First-principles data

Within harmonic transition-state theory on rev-vdW-DF2, the dissociation of adsorbed CHCHCCHCHC into adsorbed CCHCHCCHC and adsorbed H on the Si-terminated (021) surface of C49-TiSi₂ (indexed with a < c < b) (remark: this method missed its lab check on barriers) is found to have a lg(k_rev/s⁻¹) at 300 °C, site-normalised, unit coverages of 9.7.
Within harmonic transition-state theory on optB88-vdW//rev-vdW-DF2, the elementary step IrCl₃* + Al* → IrCl₂* + AlCl* on Ir(111) (remark: the same calculation in rev-vdW-DF2 missed its lab check on barriers; a bond is so stretched that an adsorbate may be little more than its pieces) is found to have a lg(k_rev/s⁻¹) at 300 °C, site-normalised, unit coverages of -0.2.
the reaction Sc(cyclo[C(CH2)CHCHCHCH])* → Sc* + cyclo[C(CH2)CHCHCHCH]* on Al/Sc-terminated Al3Sc(111) precovered with 12.1 N per nm² (1.16 nm² cell) was studied in harmonic transition-state theory on rev-vdW-DF2 (remark: this method missed its lab check on clean surfaces' barriers; the surface itself rearranges; the layer rearranges into a higher form than its reference, and a lower one may exist; the layer rearranges into a lower form than its reference; the layer has a lower arrangement that the search missed; counts from the reactant's rearranged layer; the top may be too high, as its layer is in a higher form than the reactant's; may include a further rebuilding of the surface), where its lg(k_rev/s⁻¹) at 300 °C, site-normalised, unit coverages equals -10.8.
Within harmonic transition-state theory on RPBE//rev-vdW-DF2, the reaction W(CH3NCH2)(N(CH3)2)* → W(N(CH3)2)* + CH3NCH2* on Si-terminated tetragonal WSi2(112) (remark: the surface itself rearranges; a much lower path may exist; an earlier saddle may be higher) is found to have a lg(k_rev/s⁻¹) at 300 °C, site-normalised, unit coverages of 5.7.
the reaction SiBrCl3* → SiCl3* + Br* on Si-terminated TaSi2(10-12) was studied in harmonic transition-state theory on RPBE//rev-vdW-DF2, where its lg(k_rev/s⁻¹) at 300 °C, site-normalised, unit coverages equals 0.5 and its log10 of the fraction of gas-phase collisions with the surface that lead to reaction at 300 °C equals -12.2.
Within harmonic transition-state theory on optB88-vdW//rev-vdW-DF2, MoO₂Br₂(ads) → MoO₂Br(ads) + Br(ads) on Mo(110) at an O precoverage of 10.7 nm⁻² (1.12 nm² cell) (remark: the same calculation in rev-vdW-DF2 missed its lab check on clean surfaces' barriers; the layer rearranges into a higher form than its reference, and a lower one may exist; the layer has a lower arrangement that the search missed; the barrier may be too high, as the path starts above the reactants' lowest state) is found to have a lg(k_rev/s⁻¹) at 300 °C, site-normalised, unit coverages of 1.7.
Within harmonic transition-state theory on rev-vdW-DF2, the reaction C2* → 2 C* on Ru(0001) precovered with 11.8 F per nm² (1.02 nm² cell) (remark: this method missed its lab check on clean surfaces' barriers; the barrier may be too high, as the path starts above the reactants' lowest state) is found to have a lg(k_rev/s⁻¹) at 300 °C, site-normalised, unit coverages of -2.8.
Within harmonic transition-state theory on r2SCAN+rVV10//rev-vdW-DF2, the reaction SiH2F* → SiHF* + H* on Rh(211) (remark: the same calculation in rev-vdW-DF2 missed its lab check on barriers; the slab's lower magnetic state isn't used) is found to have a lg(k_rev/s⁻¹) at 300 °C, site-normalised, unit coverages of 4.6.
the reaction Al(Me-amd)I* → AlI* + Me-amd* on Al/Rh-terminated RhAl(110) (Me-amd: N,N'-dimethylacetamidinate) was studied in harmonic transition-state theory on RPBE//rev-vdW-DF2 (remark: DFT didn't follow the whole path), where its lg(k_rev/s⁻¹) at 300 °C, site-normalised, unit coverages equals 9.6.
Within harmonic transition-state theory on RPBE//rev-vdW-DF2, the PF(a) → F(a) + P(a) dissociation step on the Si-terminated (112) facet of tetragonal MoSi₂ (remark: the surface itself rearranges) is found to have a lg(k_rev/s⁻¹) at 300 °C, site-normalised, unit coverages of -6.5.
Ta(NH₂)Br₄* → Ta(HBr)(NH)Br₃* on the N-terminated ε-TaN(10-11) surface was studied in harmonic transition-state theory on RPBE//rev-vdW-DF2 (remark: only an estimate, as no saddle converged; a reactant or product has no intact minimum), where its log10 of the reverse rate constant in s⁻¹ at 300 °C equals 11.3.
the reaction Ta(CH3)F4* + H* → TaF4* + CH4* on Al-terminated Al3Ta(110) was studied in harmonic transition-state theory on RPBE//rev-vdW-DF2, where its lg(k_rev/s⁻¹) at 300 °C, site-normalised, unit coverages equals -1.3.
the reaction Al(CH3CH(CH2)CH3)2* + TiCpCl3* → Al(CH3CH(CH2)CH3)2Cl* + TiCpCl2* on Al-terminated Al3Ti(110) was studied in harmonic transition-state theory on r2SCAN+rVV10//rev-vdW-DF2 (remark: the same calculation in rev-vdW-DF2 missed its lab check on barriers; may include the slab's own magnetism; the program warned about an electronic state), where its lg(k_rev/s⁻¹) at 300 °C, site-normalised, unit coverages equals 3.9.
the reaction AlHCl2* → AlHCl* + Cl* on Co(0001) was studied in harmonic transition-state theory on rev-vdW-DF2 (remark: this method missed its lab check on barriers; the path may not begin at the reactant's pose), where its lg(k_rev/s⁻¹) at 300 °C, site-normalised, unit coverages equals 12.0 and its log10 of the fraction of gas-phase collisions with the surface that lead to reaction at 300 °C equals 0.0.
the reaction CH3N(C)CH2CHNC* → CH3N(C)CH2CH* + CN* on Al/Co-terminated CoAl(110) was studied in harmonic transition-state theory on optB88-vdW//rev-vdW-DF2 (remark: the same calculation in rev-vdW-DF2 missed its lab check on barriers; the program warned about an electronic state), where its lg(k_rev/s⁻¹) at 300 °C, site-normalised, unit coverages equals 2.5.
the reaction Ti(CH3CH(CH3)OH)(CH3CH(CH3)O)N* → Ti(CH3CH(CH3)O)N* + CH3CH(CH3)OH* on N/Ti-terminated TiN(100) was studied in harmonic transition-state theory on r2SCAN+rVV10//rev-vdW-DF2 (remark: the same calculation in rev-vdW-DF2 missed its lab check on barriers; a lower minimum than the products' lies just after the saddle), where its lg(k_rev/s⁻¹) at 300 °C, site-normalised, unit coverages equals 12.7.